DFT results

gaseous PBr3, name: phosphorus tribromide
functional: ωB97M-V//ωB97X-D3(BJ)
Br 4p AO contribution to the ionized MO (vertical ionization): 60 %
P 3p AO contribution to the ionized MO (vertical ionization): 24 %
P 3s AO contribution to the ionized MO (vertical ionization): 14 %
root-mean-square (RMS) radius of the orbital from which the electron is removed in vertical ionization: 2.1 angstrom